Calculated properties

At the r2SCAN level, the (100) surface of K2SrTi10O22 (Cm) shows a surface energy of 0.88 J/m2.

At the G0W0 from r²SCAN level, SrNi3Ge2 (P63/mmc) shows a lifetime of electrons at 2 eV by G0W0 of 4.8 fs, an inelastic mean free path of electrons at 2 eV by G0W0 of 2.6 nm, an inelastic mean free path of electrons at 5 eV by G0W0 of 1.0 nm, a lifetime of holes at 2 eV by G0W0 of 3.4 fs and an inelastic mean free path of holes at 2 eV by G0W0 of 0.39 nm.

At the r²SCAN+U level, double perovskite Ba2NiMoO6 (Fm-3m, #225) shows a shear modulus of 77 GPa and a Young's modulus of 195 GPa.

At the r²SCAN+rVV10 level, K2Zn3SnP4 (C222) shows a shear modulus of 18 GPa and a Young's modulus of 46 GPa.

According to r2SCAN, Nb3Sb2Te5 (I-43m, #217) has a lattice thermal conductivity along a at 300 K by the Boltzmann equation in r2SCAN of 9.98 W/(m K), a lattice thermal conductivity along b at 300 K by the Boltzmann equation in r2SCAN of 9.98 W/(m K), a lattice thermal conductivity along c at 300 K by the Boltzmann equation in r2SCAN of 9.98 W/(m K), a free path beyond which half of the heat is carried at 300 K by the Boltzmann equation in r2SCAN of 116.9 nm, a mean lattice thermal conductivity with one isotope of each element at 300 K by the Boltzmann equation in r2SCAN of 10.40 W/(m K) and a share of the heat-carrying phonons' scattering that is by four-phonon collisions at 300 K by the Boltzmann equation in r2SCAN of 1.0 %.

At the r²SCANh level, Ba3MgSb2O9 (P63/mmc) shows a formation energy of -2.54 eV/atom.

According to HSE06, Be2SnGeAs4 (I-4, #82) has a computed band gap of 1.30 eV.

At the r²SCAN+rVV10 level, half-Heusler NdNiBi shows a volume of 23.6 Å³/atom.

At the r2SCAN level, the (110) surface of Ti2NbO (Cmmm, #65) shows a work function of 3.86 eV.

According to isotropic Eliashberg theory in r²SCAN, Ho3N2Se (P63/mmc) has a superconducting temperature by isotropic Eliashberg theory in r2SCAN, with any correction for spin-orbit coupling of 0.0 K.

According to r2SCAN, ordered YMg1.5Zn1.5 (R3m, #160) has a shear modulus of 37 GPa and a Young's modulus of 91 GPa. Experiment gives YMg1.5Zn1.5 (W phase, Fm-3m) a Young's modulus of 56 GPa (phase within cast Mg-Zn-Y-Mn alloy, 5 mN load, nanoindentation).

At the r2SCAN level, Th5As4Se (Immm, #71) shows a phonon-limited resistivity at 300 K of 19.2 μΩ cm.

According to r2SCAN, BaSnS2 (P2_1/c, #14) has a formation energy of -1.51 eV/atom.

According to DD-r²SCANH with spin-orbit coupling, HgIn2O4 (Fd-3m, #227) has an excess of the least direct gap over the band gap by DD-r2SCANH of 0.08 eV.

According to r2SCAN, the (130) surface of Hf3InN (Cmcm) has a work function of 3.93 eV.

At the r2SCAN level, the (10-12) surface of α-Si3N4 (P31c) shows a surface energy of 2.94 J/m2. In the lab, Si3N4 (phase not stated) shows a mean surface energy of 1.8 J/m² (clean powder surface).